{"compound": "Ca6Te2O13", "space_group": "P1", "method": "r2SCAN meta-GGA", "total magnetic moment per atom [μ_B/atom]": 0.00}
{"compound": "Tl2Ce4O11", "space_group": "P21/c", "method": "r2SCAN meta-GGA", "total magnetic moment per atom [μ_B/atom]": 0.00}
{"compound": "K2TcO3F3", "space_group": "P3m1", "method": "r²SCAN+rVV10", "total magnetic moment per atom [μ_B/atom]": 0.00}
{"compound": "KPaO3", "space_group": "Pm-3m", "method": "r2SCAN meta-GGA", "total magnetic moment per atom [μ_B/atom]": 0.00}
{"compound": "Li3Pd", "space_group": "Fm-3m", "method": "r2SCAN meta-GGA", "total magnetic moment per atom [μ_B/atom]": 0.00}
{"compound": "Ta3O6N", "space_group": "Cc", "method": "r²SCAN+rVV10", "total magnetic moment per atom [μ_B/atom]": 0.00}
{"compound": "Ba4FeMo3O16", "space_group": "P-4", "method": "r²SCAN+U", "total magnetic moment per atom [μ_B/atom]": 0.00}
{"compound": "TiMo2Sb", "space_group": "P4/nmm", "method": "r2SCAN meta-GGA", "total magnetic moment per atom [μ_B/atom]": 0.00}
{"compound": "NaLi3Cd2In4S10", "space_group": "P21", "method": "r²SCAN+rVV10", "total magnetic moment per atom [μ_B/atom]": 0.00}
{"compound": "OsC2O2I2", "space_group": "Fdd2", "method": "r²SCAN+rVV10", "total magnetic moment per atom [μ_B/atom]": 0.00}
{"compound": "GaB26As27", "space_group": "I-4m2", "method": "r2SCAN meta-GGA", "total magnetic moment per atom [μ_B/atom]": 0.00}
{"compound": "inverse spinel magnesium orthotitanate", "space_group": "Imma", "method": "GGA-PBEsol", "total magnetic moment per atom [μ_B/atom]": 0.00}
{"compound": "barium metaniobate (BaNb2O6)", "space_group": "Pbam", "method": "r²SCANh", "total magnetic moment per atom [μ_B/atom]": 0.00}
{"compound": "MnTi2O6", "space_group": "P4_2/mnm", "method": "r²SCAN+U", "total magnetic moment per atom [μ_B/atom]": 0.00}
{"compound": "Ca46Sc3Al17", "space_group": "P1", "method": "r2SCAN meta-GGA", "total magnetic moment per atom [μ_B/atom]": 0.00}
{"compound": "MoGaGe2", "space_group": "I4/mmm", "method": "r²SCAN+rVV10", "total magnetic moment per atom [μ_B/atom]": 0.00}
{"compound": "SrTa2O6", "space_group": "Pnma", "method": "r2SCAN meta-GGA", "total magnetic moment per atom [μ_B/atom]": 0.00}
{"compound": "Sr3Sn4Se", "space_group": "I4/mcm", "method": "r²SCAN+rVV10", "total magnetic moment per atom [μ_B/atom]": 0.00}
{"compound": "KTl7U2O10", "space_group": "Cm", "method": "r2SCAN meta-GGA", "total magnetic moment per atom [μ_B/atom]": 0.00}
{"compound": "N2H8ThW6S20Br14", "space_group": "P-1", "method": "HSE06+D3", "total magnetic moment per atom [μ_B/atom]": 0.00}
{"compound": "BaSrCoUO6", "space_group": "P4_2/n", "method": "r²SCAN+U", "remark": "the magnetic order is undecided", "total magnetic moment per atom [μ_B/atom]": 0.00}
{"compound": "Mg3Sc4O9", "space_group": "C2/m", "method": "GGA-PBEsol", "total magnetic moment per atom [μ_B/atom]": 0.00}
{"compound": "YZrNi2", "space_group": "Amm2", "method": "r2SCAN meta-GGA", "total magnetic moment per atom [μ_B/atom]": 0.00}
{"compound": "BaLa5AlO2Te", "space_group": "P4/mmm", "method": "r²SCAN+rVV10", "total magnetic moment per atom [μ_B/atom]": 0.00}
{"compound": "Ga2ZrTe4", "space_group": "R3m", "method": "rev-vdW-DF2", "total magnetic moment per atom [μ_B/atom]": 0.00}
{"compound": "Na4RuPt6Bi6", "space_group": "Im-3m", "method": "r²SCAN+rVV10", "total magnetic moment per atom [μ_B/atom]": 0.00}
{"compound": "CsZr14Ga4Si8Sb2", "space_group": "Immm", "method": "r2SCAN meta-GGA", "total magnetic moment per atom [μ_B/atom]": 0.00}
{"compound": "Cu4Zr3Te6", "space_group": "C2/m", "method": "r²SCAN+rVV10", "total magnetic moment per atom [μ_B/atom]": 0.00}
{"compound": "CdIBr", "space_group": "Pmmn", "method": "rev-vdW-DF2", "total magnetic moment per atom [μ_B/atom]": 0.00}
{"compound": "Y3Al", "space_group": "Pm-3m", "method": "r2SCAN meta-GGA", "total magnetic moment per atom [μ_B/atom]": 0.36}
{"compound": "LaI2Cl", "space_group": "Cmcm", "method": "r²SCAN+rVV10", "total magnetic moment per atom [μ_B/atom]": 0.00}
{"compound": "Sc3Nb3C5", "space_group": "Cm", "method": "r2SCAN meta-GGA", "total magnetic moment per atom [μ_B/atom]": 0.00}